stishovite (silica) (space group P4₂/mnm) by DFT (PBE) => energy relative to the P3221 structure 190.8 meV/atom
α-PbO2-type GeO2 (space group Pbcn) by rigid-ion Morse (force field) => energy relative to the P3221 structure 10.08 meV/atom